Calculated properties

polar Pca2₁ HfO₂ with cation-site La and anion-site H fractions of 3.12% and 1.56% respectively, stress-free, one quasi-random Hf31LaO63H cell, uniform polarization reversal through the tetragonal structure; DFT (PBEsol) (remark: not checked against measurements); polarisation switching barrier 78.7 meV per formula unit; E_reversed − E_initial (dopants fixed in place) 12.3 meV per formula unit; P_s = ΔP/2 along the c axis 51.8 μC cm⁻²
Mg,Nb-codoped polar orthorhombic HfO₂ (Pca2₁) with 3.12% Mg and 6.25% Nb on the cation sites, stress-free, one quasi-random Hf29Nb2MgO64 cell, lowest unconstrained path found for polarization reversal in 32 formula units; DFT (PBEsol) (remark: not checked against measurements); polarisation switching barrier 54.1 meV per formula unit
polar o-Hf₀.₅Zr₀.₅O₂ with 6.25% of the cations replaced by Sn, (111) film at 0% biaxial strain, one quasi-random Hf15Zr15Sn2O64 cell, uniform polarization reversal with oxygen crossing the cation planes, through Pbcm; r2SCAN meta-GGA (remark: not checked against measurements); polarisation switching barrier 164.9 meV per formula unit; E_reversed − E_initial (dopants fixed in place) 0.7 meV per formula unit; P_s = ΔP/2 along the c axis 70.8 μC cm⁻²
HfO₂ (polar orthorhombic Pca2₁) doped with La on 6.25% of the cation sublattice and charge-balanced by vacancies on 1.56% of O sites, (001) film at +1% biaxial strain, one quasi-random Hf30La2O63 cell, uniform polarization reversal with oxygen crossing the cation planes, through Pbcm; HSE06 on r²SCAN+rVV10 geometries (remark: not checked against measurements); polarisation switching barrier 186.5 meV per formula unit
Hf₀.₂₅Zr₀.₇₅O₂ (polar orthorhombic Pca2₁) doped with Sr on 6.25% of the cation sublattice and charge-balanced by vacancies on 3.12% of O sites, stress-free, one quasi-random Zr23Hf7Sr2O62 cell, lowest unconstrained path found for polarization reversal in 32 formula units; HSE06 on r²SCAN+rVV10 geometries (remark: not checked against measurements); polarisation switching barrier 33.8 meV per formula unit
Fe-substituted wurtzite GaN (8.33% cation-site substitution), stress-free, one quasi-random Ga44Fe4N48 cell, lowest unconstrained path found for polarization reversal in 48 formula units; HSE06 on r²SCAN+rVV10 geometries (remark: not checked against measurements); polarisation switching barrier 110.9 meV per formula unit
Mg-substituted wurtzite ZnS (33.3% cation-site substitution), stress-free, one quasi-random Zn32Mg16S48 cell, uniform polarization reversal through the layered hexagonal structure; DFT (PBEsol) (remark: not checked against measurements); polarisation switching barrier 235.3 meV per formula unit; E_reversed − E_initial (dopants fixed in place) 0.1 meV per formula unit
Mg-Si co-doped wurtzite GaN with 8.33% Mg and 8.33% Si on the cation sites, (0001) film at 0% biaxial strain, one quasi-random Ga40Mg4Si4N48 cell, uniform polarization reversal through the layered hexagonal structure; r2SCAN meta-GGA (remark: not checked against measurements); polarisation switching barrier 538.9 meV per formula unit; E_reversed − E_initial (dopants fixed in place) 2.2 meV per formula unit; P_s = ΔP/2 along the c axis 134.3 μC cm⁻²
ZrO₂ (polar orthorhombic Pca2₁) doped with Sc on 12.5% of the cation sublattice and charge-balanced by vacancies on 3.12% of O sites, (001) film at 0% biaxial strain, one quasi-random Zr28Sc4O62 cell, uniform polarization reversal with oxygen crossing the cation planes, through Pbcm; r²SCAN+rVV10 (remark: not checked against measurements); polarisation switching barrier 169.0 meV per formula unit; E_reversed − E_initial (dopants fixed in place) 12.7 meV per formula unit; P_s = ΔP/2 along the c axis 74.4 μC cm⁻²
La,Ta-codoped polar orthorhombic Hf₀.₅Zr₀.₅O₂ (Pca2₁) with 6.25% La and 6.25% Ta on the cation sites, (001) film at 0% biaxial strain, one quasi-random Hf14Zr14La2Ta2O64 cell, uniform polarization reversal through the tetragonal structure; DFT-LDA (remark: not checked against measurements; probably an upper bound); polarisation switching barrier 39.2 meV per formula unit
Li-Si co-doped wurtzite GaN with 12.5% Li and 25% Si on the cation sites, stress-free, one quasi-random Ga30Si12Li6N48 cell, uniform polarization reversal through the layered hexagonal structure; DFT (PBEsol) (remark: not checked against measurements); polarisation switching barrier 378.4 meV per formula unit; E_reversed − E_initial (dopants fixed in place) 0.7 meV per formula unit; P_s = ΔP/2 along the c axis 139.6 μC cm⁻²
Ge,Ce-codoped polar orthorhombic Hf₀.₅Zr₀.₅O₂ (Pca2₁) with 6.25% Ge and 6.25% Ce on the cation sites, stress-free, one quasi-random Hf14Zr14Ge2Ce2O64 cell, lowest unconstrained path found for polarization reversal in 32 formula units; DFT-LDA (remark: not checked against measurements; the path passes a structure below both polar states; its saddle is one of uniform reversal); polarisation switching barrier 5.9 meV per formula unit